First-principles data

C3 Si2 in R3m | r²SCAN | hole eff. mass (directional harmonic avg.): 0.601 m_0
ordered Sc0.4In0.4Ga0.2N in R3m, biaxial ε_∥ = -0.75%, (0001) plane | TPSS | hole eff. mass (directional harmonic avg.): 0.448 m_0